Simulation summary

Crystal & Space group & Functional & Maximum e$_{31}$,f [C/m²] & Highest thin-film figure of merit for energy harvesting (e31,f²/ε) [GPa] \\
\hline
O2 Si1 & No. 81 & DFT-PBEsol & 0.03 & 0.0 \\